DFT results

r2SCAN+rVV10 run on bare NiSi(010), in the setting Pnma, whose b is the shortest axis, surface Si atom (bonded to 4 Ni and Si, and to Cl of the adsorbate; 0.1 Å above the adsorbate-free surface's top heavy atom) beside intact adsorbed MoOCl4, coverage 0.89 per nm² (remark: the thin slab distorts; the surface is metastable, as it has a lower form; at best metastable, as a reacted form is lower) finished: shortest Si-Ni bond distance = 2.26 angstrom, distance from Si to its farthest bonded Ni neighbor = 2.39 angstrom, interatomic distance between bonded Si atoms = 2.48 angstrom, d(Si–Cl_ads) = 2.19 angstrom